First-principles data

r2SCAN meta-GGA run on L11 NiCu, neutral H_{i} center, 32 atoms/cell (remark: doubtful: two programs disagree under PBEsol) finished: net spin magnetic moment per cell = 4.153 Bohr magnetons
PBE0@PBE run on Li4NH (lithium nitride hydride) (#88), (001)-oriented surface, 9.8 Å slab finished: conduction band minimum below the vacuum level = 1.04 eV
DFT-LDA run on HfSn2Te5Se, 2D sheet finished: DOS within ~0.4 eV of EF = 0.356 states/eV per atom
DFT (PBE) run on InGa2N3 (Cmc21) finished: theoretical Eg = 0.87 eV
optB86b-vdW run on CaGeSi (#160), (11-20)-oriented surface, 11.8 Å slab finished: DOS within ~0.2 eV of EF = 0.218 states/eV per atom
DFT (PBEsol) run on Al4PAs3 (#38), neutral P_{As} center (site 2 of 2), 64 atoms/cell finished: average outward movement of the atoms coordinating the defect site = -0.063 angstrom, maximum atomic displacement in the host lattice = 0.063 angstrom
DFT-LDA run on TaTiSi2, slab cut parallel to the (010) plane, thickness: approx. 10 Å, indexing: ordered cell, substitution: V for outermost Ta finished: magnetic moment = 0.23 Bohr magnetons per atom
DFT (PBE) run on HfTiV2Si8 (#8) finished: density = 5.371 g cm⁻³, mean nearest-neighbour distance = 2.498 angstrom, cell parameter a = 7.047 angstrom, lattice constant b = 7.237 angstrom, unit-cell parameter c = 6.933 angstrom, β angle of the conventional unit cell = 104.8 degrees
DFT (PBE) run on 3C-aluminium nitride, Cd_{Al} center, 1-in-27 replacement finished: substitution energy = 5.92 eV
rev-vdW-DF2 run on WMoSeTe2S (P3m1) finished: density = 8.129 g cm⁻³, mean nearest-neighbour distance = 2.573 angstrom, cell parameter a = 3.383 angstrom, unit-cell parameter c = 13.32 angstrom, average distance from Te to its 3 nearest neighbors = 2.726 angstrom, average distance from S to its 3 nearest neighbors = 2.442 angstrom
AM05 run on B27 titanium monosilicide, (001)-oriented surface, 10.0 Å slab finished: WF = 3.78 eV
DFT-LDA run on Al3Co, slab cut parallel to the (111) plane, t ≈ 11 Å, outermost Al atoms replaced with Sb finished: DOS within ~0.2 eV of EF = 0.595 states/eV per atom